ZrNbTe3 (C2/m) by r2SCAN+rVV10 -> DOS(E_F) 0.28 per eV per atom
CuZnSn (F-43m) by r²SCAN -> DOS(E_F) 0.30 per eV per atom
Ba3LaTi4O12 (P4/mmm) by r2SCAN+U -> DOS(E_F) 0.15 per eV per atom
Ca3Au9Al2 (Immm) by r²SCAN -> DOS(E_F) 0.29 per eV per atom
Ru5Rh7 (Cmmm) by r²SCAN -> DOS(E_F) 0.91 per eV per atom
Ca3Mg4Au4 (Immm) by r²SCAN -> DOS(E_F) 0.43 per eV per atom
Nb2PtZn (Pmmm) by r²SCAN -> DOS(E_F) 0.60 per eV per atom
SrYSb (I4/mmm) by r2SCAN+rVV10 -> DOS(E_F) 0.59 per eV per atom
YSc2Zn6 (P6/mmm) by r²SCAN -> DOS(E_F) 0.57 per eV per atom
CaPt2SnSi (P4/nmm) by r²SCAN -> DOS(E_F) 0.40 per eV per atom
Yb8Tl3 (P-1) by r²SCAN -> DOS(E_F) 0.86 per eV per atom
La3In2Sn (P-3m1) by r²SCAN -> DOS(E_F) 0.45 per eV per atom